DFT (LDA) run on Ba₄Ti₃O₁₀ (Ruddlesden-Popper), (001) layer, -2% equibiaxial strain, I4/mmm monodomain, Ruddlesden-Popper aristotype axes a ≤ b, constant-strain conditions at 0 K (remark: the same calculation in r2SCAN+rVV10 missed its lab check; functionals disagree on whether it's polar; the soft mode is very sensitive to the pseudopotentials) finished: permittivity between fields of ±1 MV/cm (normal to the film) = 53.1, polarization induced by 1 MV/cm (normal to the film) = 4.61 μC/cm², energy density stored at 1 MV/cm (normal to the film) = 2.28 J/cm³
DFT (LDA) run on SrTiO₃ in the perovskite structure with 2 Bi and 2 Sc substituting for Sr and Ti, respectively, per 8 f.u., single special quasi-random cell, stress-free bulk, Cc, pseudocubic a ≤ b ≤ c, single domain, 0 K, fixed strain (remark: the same calculation in r2SCAN+rVV10 missed its lab check; seems to include a switch that may be irreversible; the cell is polar, so this may be a frozen ferroelectric's response; omits the quantum motion that keeps real SrTiO3 non-polar) finished: permittivity between fields of ±1 MV/cm (along a) = 260, polarization induced by 1 MV/cm (along a, in the stiffer sense) = 6.84 μC/cm², energy density stored at 1 MV/cm (along a, in the stiffer sense) = 3.18 J/cm³, polarization induced by 1 MV/cm (along a, in the softer sense) = 38.98 μC/cm², energy density stored at 1 MV/cm (along a, in the softer sense) = 2.61 J/cm³
DFT-PBEsol run on a (111) superlattice of perovskite CaTiO3 and CaHfO3, 3 and 1 cation planes in turn, stress-free, space group P21/c, pseudocubic axes a ≤ b ≤ c, single domain at 0 K and fixed strain (remark: the same calculation in r2SCAN+rVV10 missed its lab check; r2SCAN+rVV10 overestimates undoped CaTiO3's permittivity) finished: permittivity between fields of ±1 MV/cm (normal to the layers) = 103, polarization induced by 1 MV/cm (normal to the layers) = 9.01 μC/cm², energy density stored at 1 MV/cm (normal to the layers) = 4.40 J/cm³
DFT (LDA) run on BiAlO₃ perovskite, fully relaxed, space group R3c, pseudocubic a ≤ b ≤ c, single-domain response at constant strain, 0 K (remark: not checked against measurements; the cell is polar, so this may be a frozen ferroelectric's response) finished: permittivity between fields of ±1 MV/cm (along b) = 55.5, polarization induced by 1 MV/cm (along b, in the stiffer sense) = 4.47 μC/cm², energy density stored at 1 MV/cm (along b, in the stiffer sense) = 2.18 J/cm³, polarization induced by 1 MV/cm (along b, in the softer sense) = 5.17 μC/cm², energy density stored at 1 MV/cm (along b, in the softer sense) = 2.66 J/cm³
DFT (LDA) run on perovskite BaZrO₃ with 1 Ca substituting for Zr and 1 O vacancy per 8 formula units, stress-free Pm cell, most stable ordering found, pseudocubic frame with a ≤ b ≤ c, single-domain state at 0 K, strain held fixed (remark: not checked against measurements; the cell is polar, so this may be a frozen ferroelectric's response) finished: permittivity between fields of ±1 MV/cm (along a) = 42.6, polarization induced by 1 MV/cm (along a, in the stiffer sense) = 3.65 μC/cm², energy density stored at 1 MV/cm (along a, in the stiffer sense) = 1.83 J/cm³, polarization induced by 1 MV/cm (along a, in the softer sense) = 3.72 μC/cm², energy density stored at 1 MV/cm (along a, in the softer sense) = 1.86 J/cm³
DFT (LDA) run on perovskite SrZrO3 with 1 Zr vacancy and 2 O vacancies in 8 formula units, lowest arrangement found, stress-free, space group P1, pseudocubic axes a ≤ b ≤ c, single domain at 0 K and fixed strain (remark: not checked against measurements; the perovskite cell is partly reconstructed) finished: permittivity between fields of ±1 MV/cm (along c) = 22.2, polarization induced by 1 MV/cm (along c, in the stiffer sense) = 1.87 μC/cm², energy density stored at 1 MV/cm (along c, in the stiffer sense) = 0.94 J/cm³, polarization induced by 1 MV/cm (along c, in the softer sense) = 1.88 μC/cm², energy density stored at 1 MV/cm (along c, in the softer sense) = 0.94 J/cm³
DFT (LDA) run on perovskite SrZrO3 with 1 Al for Zr and 1 Nb for Zr in 8 formula units, lowest arrangement found, stress-free, space group P-1, pseudocubic axes a ≤ b ≤ c, single domain at 0 K and fixed strain (remark: not checked against measurements) finished: permittivity between fields of ±1 MV/cm (along b) = 53.0, polarization induced by 1 MV/cm (along b) = 4.61 μC/cm², energy density stored at 1 MV/cm (along b) = 2.31 J/cm³
DFT (LDA) run on La/K co-doped perovskite BaTiO₃ (1 La_Ba + 1 K_Ba per 8 f.u.), most stable configuration found, fully relaxed cell, monoclinic Cm, pseudocubic a ≤ b ≤ c, monodomain, constant strain, T = 0 K (remark: the same calculation in r2SCAN+rVV10 missed its lab check; seems to include a switch that may be irreversible; the cell is polar, so this may be a frozen ferroelectric's response) finished: permittivity between fields of ±1 MV/cm (along b) = 253, polarization induced by 1 MV/cm (along b, in the stiffer sense) = 8.56 μC/cm², energy density stored at 1 MV/cm (along b, in the stiffer sense) = 3.64 J/cm³, polarization induced by 1 MV/cm (along b, in the softer sense) = 36.04 μC/cm², energy density stored at 1 MV/cm (along b, in the softer sense) = 3.91 J/cm³
r2SCAN+rVV10 with PBEsol's Born charges and ε∞ run on rock-salt CaO with 2 Mg for Ca in 16 formula units, one quasi-random cell, stress-free, space group Fmmm, pseudocubic axes a ≤ b ≤ c, single domain at 0 K and fixed strain (remark: not checked against measurements) finished: permittivity between fields of ±1 MV/cm (along c) = 16.7, polarization induced by 1 MV/cm (along c) = 1.39 μC/cm², energy density stored at 1 MV/cm (along c) = 0.70 J/cm³
DFT (LDA) run on rutile TiO₂ codoped with 1 La_Ti and 1 P_Ti per 16 f.u., energetically most favorable arrangement found, no external stress, P1 space group, axes of the rutile parent cell with a ≤ b, single-domain fixed-cell response at 0 K (remark: the same calculation in r2SCAN+rVV10 missed its lab check; the rutile cell is partly reconstructed; the rutile cell can't hold a distortion that may lower it; the cell is polar, so this may be a frozen ferroelectric's response; undoped rutile TiO2 comes out much too soft) finished: permittivity between fields of ±1 MV/cm (along c) = 114, polarization induced by 1 MV/cm (along c, in the stiffer sense) = 7.78 μC/cm², energy density stored at 1 MV/cm (along c, in the stiffer sense) = 3.71 J/cm³, polarization induced by 1 MV/cm (along c, in the softer sense) = 12.24 μC/cm², energy density stored at 1 MV/cm (along c, in the softer sense) = 6.81 J/cm³
r2SCAN+rVV10 with PBEsol's Born charges and ε∞ run on perovskite-type BaTiO₃/BaZrO₃ superlattice with (111) interfaces, 2 and 2 cation planes in turn, stress-free, space group Cm, pseudocubic axes a ≤ b ≤ c, single domain at 0 K and fixed strain (remark: this method missed its lab check; functionals disagree on whether it's polar; the cell is polar, so this may be a frozen ferroelectric's response) finished: permittivity between fields of ±1 MV/cm (normal to the layers) = 115, polarization induced by 1 MV/cm (normal to the layers, in the stiffer sense) = 8.59 μC/cm², energy density stored at 1 MV/cm (normal to the layers, in the stiffer sense) = 4.27 J/cm³, polarization induced by 1 MV/cm (normal to the layers, in the softer sense) = 11.64 μC/cm², energy density stored at 1 MV/cm (normal to the layers, in the softer sense) = 6.27 J/cm³
DFT-PBEsol run on BaZrO₃ in the perovskite structure with 1 In and 1 F substituting for Zr and O, respectively, per 8 f.u., stress-free Pm cell, most stable ordering found, pseudocubic frame with a ≤ b ≤ c, single-domain state at 0 K, strain held fixed (remark: not checked against measurements; the cell is polar, so this may be a frozen ferroelectric's response; its symmetry isn't settled) finished: permittivity between fields of ±1 MV/cm (along c) = 50.9, polarization induced by 1 MV/cm (along c, in the stiffer sense) = 4.41 μC/cm², energy density stored at 1 MV/cm (along c, in the stiffer sense) = 2.19 J/cm³, polarization induced by 1 MV/cm (along c, in the softer sense) = 4.43 μC/cm², energy density stored at 1 MV/cm (along c, in the softer sense) = 2.20 J/cm³
DFT (LDA) run on 16-formula-unit anatase TiO₂ cell containing 1 substitutional Gd_Ti and 1 interstitial H_i, most stable configuration found, cell and ions fully relaxed, P1 symmetry, ideal anatase axes (a ≤ b), single-domain response at fixed strain, T = 0 K (remark: the same calculation in r2SCAN+rVV10 missed its lab check; functionals disagree on whether it's polar; the cell is polar, so this may be a frozen ferroelectric's response) finished: permittivity between fields of ±1 MV/cm (along a) = 46.1, polarization induced by 1 MV/cm (along a, in the stiffer sense) = 3.96 μC/cm², energy density stored at 1 MV/cm (along a, in the stiffer sense) = 1.97 J/cm³, polarization induced by 1 MV/cm (along a, in the softer sense) = 4.02 μC/cm², energy density stored at 1 MV/cm (along a, in the softer sense) = 2.00 J/cm³
DFT (LDA) run on perovskite SrZrO₃ containing 1 Sr vacancy and 2 interstitial H per 8 formula units, stress-free Pm cell, most stable ordering found, pseudocubic frame with a ≤ b ≤ c, single-domain state at 0 K, strain held fixed (remark: not checked against measurements; the cell is polar, so this may be a frozen ferroelectric's response) finished: permittivity between fields of ±1 MV/cm (along b) = 32.4, polarization induced by 1 MV/cm (along b) = 2.78 μC/cm², energy density stored at 1 MV/cm (along b) = 1.38 J/cm³